DFT results

HISS gives an O vacancy near the interface of HfO2 on SiO2 on Si(001) (second SiO2/HfO2 interface (3), 0.8 Å into the amorphous SiO2, mixed site with 2 Hf and 1 Si bonds) (remark: one site in one model; shallow levels aren't counted; the defect moves or rebonds away from this site) an energetically favored charge state with EF at the VBM of silicon of 2 e and a stable defect charge at the n-type limit of the Si gap (EF = E_CBM) of 0.00 e.
r2SCAN meta-GGA predicts that interstitial H near the Si2N2O/Si(001) interface (d = 1.3 Å into Si from interface 2, 2-fold Si coordination for q = +1, 1-fold for q = -1) (remark: one site in one model; shallow levels aren't counted) has an energetically favored charge state with EF at the VBM of silicon of 1 e and a stable defect charge at the n-type limit of the Si gap (EF = E_CBM) of -1 e.
r2SCAN meta-GGA predicts that substitutional P on the Si site with added H near the SiO2/Si(001) interface (d_int = 7.8 Å (in Si, from interface #1)) (remark: one site in one model; shallow levels aren't counted; the passivant doesn't stay bonded at the defect) has an energetically favored charge state with EF at the VBM of silicon of 2 e and a stable defect charge at the n-type limit of the Si gap (EF = E_CBM) of 0.00 e.
HISS predicts that a missing Si atom close to the Si4O5N2/Si(001) heterointerface (7.7 Å deep on the Si side of interface 1, 4 Si bonds at the site) (remark: one site in one model; shallow levels aren't counted; a nearby site is lower; a lower state of another sort isn't counted; a broken-symmetry spin state) has an energetically favored charge state with EF at the VBM of silicon of 1 e and a stable defect charge at the n-type limit of the Si gap (EF = E_CBM) of -2 e.
HSE06 hybrid DFT gives H_i near the interfaces of the ZrO2/SiO2/Si(001) stack (1.4 Å into a-SiO2 from interface 2 (first SiO2-ZrO2 interface), bonded to 1 O for q = +1, to 3 Zr for q = -1) (remark: one site in one model; shallow levels aren't counted; its depth differs with its charge) an energetically favored charge state with EF at the VBM of silicon of 1 e and a stable defect charge at the n-type limit of the Si gap (EF = E_CBM) of -1 e.
HISS gives an N vacancy near the interface of Si3N4 on Si(111) (1.2 Å into the amorphous Si3N4 from interface 1, at a site bonded to 3 Si) (remark: one site in one model; shallow levels aren't counted; the defect moves or rebonds away from this site) an energetically favored charge state with EF at the VBM of silicon of 1 e and a stable defect charge at the n-type limit of the Si gap (EF = E_CBM) of -1 e.